Calculated properties

crystal; symmetry; system; method; remark; result
GaN; -; Beᵢ–Sc_{Ga} pair, charge +2, atom: N with 1 Be at 1.63 Å, 3 Ga at 2.02 to 2.03 Å and 1 Sc at 2.16 Å, 1.6 Å from the defect; r2SCAN; -; "QTAIM atomic charge of N in the ground state -1.90 e; defect-induced change in the Bader charge on nitrogen -0.29 e"
EI fragmentation Co(CO)₂(NO)(OH₂) + e⁻ → [NO]⁺ + Co(CO)₂(OH₂) + 2e⁻ (gas phase); -; -; CCSD(T)//ωB97X-D3(BJ); "not checked against measurements; some of this molecule's thresholds have a large triples correction; spin-contaminated"; thermochemical threshold at 0 K 11.33 eV
the reaction HCOOH* → HCOO* + H* on Ir(211) precovered with 1.6 (EtCp) per nm²; -; 1.82 nm² cell; harmonic transition-state theory on rev-vdW-DF2; this method missed its lab check on clean surfaces' barriers; "log10 k_fwd (s⁻¹) at 200 °C 13.0; log10 k_fwd (s⁻¹) at 300 °C 13.1; log10 k_fwd (s⁻¹) at 400 °C 13.1; log10 of the reverse reaction rate per site in s⁻¹ at unit coverages and 300 °C 2.3"
SrTiO₃ (perovskite, 8 f.u. cell, 2 Ba in place of Sr, 2 Hf in place of Ti); -; one quasi-random cell, stress-free, space group Cc, pseudocubic axes a ≤ b ≤ c; PBEsol; "not checked against measurements; the cell is polar, so this may be a frozen ferroelectric's response; omits the quantum motion that keeps real SrTiO3 non-polar; includes local shifts around the defects"; ionic polarization P_ion (nominal charges) 19.1 μC cm⁻²
Li atom inserted into amorphous W₅₀Si₂₀N₃₀; -; relaxed from the largest voids, mean over sites; PBEsol on r2SCAN geometries; "the same calculation in r2SCAN missed its lab check; a learned potential made the glass; single hops understate the barrier to diffusion"; "single-hop diffusion barrier, easiest hop 1.62 eV; E_sol(TS) of the lowest-barrier hop, ref. bulk Li 1.01 eV"
gaseous SnO; -; name: tin monoxide; binary-encounter-Bethe (BEB) theory on G0W0 levels//ωB97X-D3(BJ); this method missed its lab check; maximum total ionisation cross section by electron impact 6.14 Å²
monoclinic ZrO₂; -; point defect Te_{O}, charge +1, spin 1/2, on the O site with 3 Zr at a mean 2.09 Å, about C1 symmetry, nucleus: O with 3 Zr at 2.07 to 2.22 Å, 3.03 Å from the atom with the most spin; DD-PBE0 on HSE06 geometries; this charge is never the stable one; "¹⁷O hyperfine coupling (Axx + Ayy + Azz)/3 -6.45 MHz; ¹⁷O dipolar hyperfine coupling T (A∥ = a_iso + 2T) -2.83 MHz; oxygen-17 quadrupole coupling constant (QCC) 1.37 MHz; spin density integrated over the atom's Voronoi cell 0.021 electrons"
amorphous In-Ga-Zn-O (In:Ga:Zn = 2:1:3); -; O atom (neighbours Zn at 1.89 Å (which has 4 O), Ga at 2.10 Å (5 O), In at 2.19 Å (5 O), In at 2.37 Å (6 O), Zn at 2.50 Å (5 O)), defect-free, quenched sample 5, 1 eV broadening, energy scale calibrated to ZnO's measured peak; r2SCAN with half a core hole; "such values missed their lab check; a learned potential made the glass"; "oxygen K-edge XAS onset (0.25 Mb cross-section threshold) 531.42 eV; absorption-weighted mean photon energy ⟨E⟩ at the O K edge from 528 to 548 eV 538.57 eV; O K-edge NEXAFS peak position (1st of 2) 533.4 eV; absorption peak position E_peak at the O K edge (peak 2 of 2) 539.5 eV"
beta-Si3N4; P63/m; Hg on Si's site, charge -1, spin 1/2, about Cs symmetry, nucleus: N with 2 Si at 1.68 to 1.69 Å and 1 Hg at 2.16 Å, with the most spin; PBEsol on HSE06 geometries; -; "isotropic hyperfine parameter A_iso of ¹⁴N 20.1 MHz; ¹⁴N dipolar HFCC A_dip (A∥ = A_iso + 2A_dip) 17.6 MHz; ¹⁴N quadrupole coupling constant e²qQ/h 3.73 MHz; spin density integrated over the atom's Voronoi cell 0.346 electrons"
stepped Ag(100) surface with a single Mn adatom at a close-packed step; -; -; PBEsol; the same calculation in r2SCAN+rVV10 missed its lab check on metal adatoms; E_ads at the step foot (vs. free atom, negative = bound) -3.002 eV
HN(CH3)2 adsorbed on Al-terminated γ-TiAl(110) precovered with 17.5 Al per nm²; -; 1.37 nm² cell; rev-vdW-DF2; -; "minimum adsorbate–surface N–Al distance 2.08 Å; carbon–nitrogen bond length in the adsorbate 1.48 Å"
monoclinic HfO₂; P2₁/c; Fᵢ–Ti_{Hf} pair, charge -2, spin 1/2, about C1 symmetry, nucleus: Ti with 7 O at 1.97 to 2.39 Å, part of the defect and with the most spin; r2SCAN on HSE06 geometries; "transition-metal guests' couplings missed their lab check; much of the isotropic part may be the PAW potential's error; the orbital term is left out, and may be large; in a test radical the isotropic part was over 25% off the all-electron value"; isotropic part of the ⁴⁷Ti hyperfine tensor 21.6 MHz
(Be, Zr)-codoped w-AlN with Be on 16.7% and Zr on 16.7% of cation sites; -; stress-free, one quasi-random Al32Be8Zr8N48 cell, uniform polarization reversal through the layered hexagonal structure; r2SCAN+rVV10; -; "anion switching displacement relative to the cations (mean) 1.077 Å; Z* of an anion averaged over its travel -2.93 e"
hydroxylated α-Al2O3(1-102), with 4.1 terminal OH and 4.1 bridging OH per nm²; -; recoil ejection of Al(OH) from the surface, kick along the outward normal to the group Al(OH) as a whole, which has 5 Al-O bonds to the surface and whose Al lies 2.26 Å below the highest atom, 1.22 nm² cell at 0 K; r2SCAN+rVV10 on r2SCAN geometries; not checked against measurements; unrelaxed removal energy of neutral Al(OH) (all atoms fixed) 12.73 eV
reaction (Cp)* → cyclo[CCHCHCHCH]* + H* on Si/Ti-terminated C54-TiSi2(131) (axes a < b < c); -; -; r2SCAN+rVV10//rev-vdW-DF2; not checked against measurements; surface reaction energy ΔE, each adsorbate in its own cell 0.13 eV
single Sb adatom at a close-packed step of fcc Co(100); -; -; r2SCAN+rVV10; this method missed its lab check on barriers; "terrace hopping barrier, upper terrace 0.654 eV; ledge diffusion barrier, hopping at the foot of the step 0.281 eV; step-edge crossing barrier for a downward hop, referenced to the adatom at the upper edge 0.840 eV; saddle-point energy for hopping down the step relative to the terrace-diffusion saddle point 0.221 eV; step-descent barrier by exchange, from the upper step edge 0.794 eV; ES barrier for descent by exchange, E_saddle(step) − E_saddle(terrace) 0.175 eV"